DFT results

When a Ba atom occupying a Sr lattice site in SrPdAgSi₂ [I4̄m2] (1 out of 5) is calculated with r2SCAN meta-GGA, the DOS within ~0.4 eV of E_F is 0.413 states/eV per atom.
We ran r2SCAN meta-GGA on a Ti atom occupying a Pd lattice site in delta-Pd₂Al₃ (1 out of 18) and found that its DOS within ~0.4 eV of E_F is 0.294 states/eV per atom.
When a Mg atom occupying a Ni lattice site in γ′-Ni₃Al [Pm3̄m] (1 out of 24) is calculated with DFT-LDA, the DOS within ~0.4 eV of E_F is 1.025 states/eV per atom, the net spin magnetic moment per cell is 0.020 μB and the largest atomic spin magnetic moment is 0.001 μB.
When LaNiAgSi₂ [P4/nmm] is calculated with N12, the DOS within ~0.4 eV of E_F is 0.414 states/eV per atom.
We ran r2SCAN+SOC on ordered Mg₁.₅Zn₀.₅Au [P4/mmm] (remark: doubtful) and found that its DOS within ~0.4 eV of E_F is 0.260 states/eV per atom.
We ran r2SCAN meta-GGA on a Co atom occupying a Nb lattice site in A15 Nb₃Ir (1 out of 24) and found that its DOS within ~0.4 eV of E_F is 0.730 states/eV per atom.
We ran r2SCAN meta-GGA on a neutral Zn vacancy (6-fold site) in NiZn2O4 [Imma] (28-atom cell) and found that its DOS within ~0.4 eV of E_F is 0.361 states/eV per atom.
When a neutral Nb-on-Rh antisite in NbRhCoGa [I-4m2] (32-atom cell) is calculated with DFT (PBEsol), the DOS within ~0.4 eV of E_F is 0.635 states/eV per atom.
We ran MS2 on ScNi₄Cu [F4̄3m] and found that its DOS within ~0.4 eV of E_F is 0.830 states/eV per atom.
We ran HSE06 hybrid DFT on Fe substituting for Ni in Pd2Ni2GeSi [P4mm] (1 in 8) and found that its DOS within ~0.4 eV of E_F is 0.199 states/eV per atom.
When a neutral Co vacancy (site 1 of 2) in NbW₂MoCo₈ [P4̄m2] (calculated in a cell of 24 atoms) is calculated with r2SCAN+rVV10, the DOS within ~0.4 eV of E_F is 1.064 states/eV per atom, the spin polarization near the Fermi level is -25.61 %, the net spin magnetic moment per cell is 28.82 μB and the largest atomic spin magnetic moment is 1.926 μB.
We ran r2SCAN-L on Fe2Al3Si [Fd-3m] and found that its DOS within ~0.4 eV of E_F is 0.573 states/eV per atom.
We ran HSE06 hybrid DFT on As substituting for Si in GdMnSi [P4/nmm] (1 in 8) and found that its DOS within ~0.4 eV of E_F is 0.448 states/eV per atom, its spin polarization near the Fermi level is -19.55 %, its net spin magnetic moment per cell is 90.97 μB and its largest atomic spin magnetic moment is 7.341 μB.
We ran r2SCAN+rVV10 on a Ni atom occupying a Co lattice site (site 1 of 2) in Ta₂Ru₃Co₃ [Pmm2] (1 out of 12) and found that its DOS within ~0.4 eV of E_F is 1.004 states/eV per atom.
We ran DFT (PBEsol) on neutral C in an interstitial position in YScB₄ [P6/mmm] (calculated in a cell of 24 atoms) and found that its DOS within ~0.4 eV of E_F is 0.286 states/eV per atom.
We ran rev-vdW-DF2 on Sr₂Pt₂Al₃ [C2/m] and found that its DOS within ~0.4 eV of E_F is 0.448 states/eV per atom.
We ran v2-sregTM on a neutral Sc vacancy (site 3 of 3) in Sc4InBiO [P21/m] (28-atom cell) and found that its DOS within ~0.4 eV of E_F is 0.729 states/eV per atom.
When a neutral Si interstitial in MgRuSi₄ [Fmmm] (calculated in a cell of 24 atoms) is calculated with WC (remark: doubtful: the cell, or its vacuum, may be too small for this result), the DOS within ~0.4 eV of E_F is 0.253 states/eV per atom.
We ran r2SCAN meta-GGA on a neutral C vacancy (site 3 of 3) in Ti₈C₄O₃ [C2/m] (calculated in a cell of 30 atoms) and found that its DOS within ~0.4 eV of E_F is 0.460 states/eV per atom.
We ran HSE12 on In₃Ga₃P₂Sb₄ [Cm] and found that its DOS within ~0.4 eV of E_F is 0.033 states/eV per atom.
We ran LAK on AlB2-type NbB2 [P6/mmm] and found that its DOS within ~0.4 eV of E_F is 0.307 states/eV per atom.
When NiCuIn3 [P3m1] is calculated with r2SCAN+SOC, the DOS within ~0.4 eV of E_F is 0.244 states/eV per atom.
When neutral Y on the Ir site in Y₂VIr₃ [R3̄m] (calculated in a cell of 24 atoms) is calculated with r2SCAN meta-GGA, the DOS within ~0.4 eV of E_F is 0.583 states/eV per atom.
When a neutral Tl interstitial in La₅Tl₃ [C2/c] (calculated in a cell of 32 atoms) is calculated with DFT-LDA, the DOS within ~0.4 eV of E_F is 1.005 states/eV per atom.